Computed values

TiSnBa2O6 (P4/mmm), biaxially strained by -0.5% in the (110) plane | rigid-ion Morse (force field) | energy relative to the unstrained cell: 0.693 meV/atom | mean in-plane stress, positive in tension: -1.666 GPa
ordered Hf0.5Ti0.5N (P4/mmm), biaxially strained by +2% in the (001) plane | PET-OMAD-S (machine-learned potential) | energy relative to the unstrained cell: 16.34 meV/atom | mean in-plane stress, positive in tension: 11.77 GPa